Simulation summary

compound; space group; theory; C11 [GPa]; C12 [GPa]; C13 [GPa]; C22 [GPa]; C23 [GPa]; C33 [GPa]
C22H20CuN4O6; P-1; r2SCAN+rVV10; 16.7; 21.6; 9.1; 66.3; 2.5; 34.7